HgRa₂SeO₆ (Fm3̄m) / HISS+SOC (remark: doubtful) / theoretical E_gap 1.30 eV
Sn₂S₃ (C2/m) / HSE06+D3(BJ) / near-Fermi-level density of states (DOS, window half-width ≈ 0.4 eV) 0.224 states/eV per atom